FeB-type TiSi in Pnma
functional: PET-OMat-S (machine-learned potential)
volume: 14.9 Å³/atom

zincblende GaP (110), 5.8 Å film
functional: PBE0@PBE
calculated smallest direct gap: 2.225 eV
experimental value: bulk GaP (F-43m): smallest direct gap = 2.76 eV (E0 transition)

SnGeSeTe (11-20) in R3m, 4.2 Å film
functional: HSE06@PBE
electron affinity: 3.67 eV

ordered In0.5Ga0.5Sb in P3m1
functional: DFT-r2SCAN
formation energy: -0.20 eV/atom

GaGeTe in R-3m, freestanding sheet, 2 layers
functional: DFT-HSE06
electron affinity: 3.81 eV

BaPb3 in R-3m
functional: DFT-PBEsol
lattice constant a: 7.245 Å
lattice constant c: 25.75 Å
density: 9.690 g/cm³
mean distance to the nearest neighbour: 3.360 Å
shortest distance between two atoms: 3.180 Å
experimental value: a = 7.287, c = 25.77 Å (hR9), density = 9.62 g/cm³ (Mg3In type, single crystal, X-ray density, single-crystal X-ray diffraction)

Ru2LaP2 (101) in I4/mmm, 11.3 Å film
functional: DFT-PBEsol
density of states within about 0.2 eV of the Fermi level: 0.675 states/eV per atom

ordered Si0.5Ge0.5 in P3m1, neutral vacant Si site (site 1 of 6), 48-atom cell
functional: DFT (LDA)
mean outward shift of the defect site's first shell of neighbours: -0.167 Å
largest shift of a host atom: 0.381 Å